{"compound": "Cs2MgCrH6", "space_group": "P-3m1", "method": "LAK", "volume per atom [Å3/atom]": 17.8}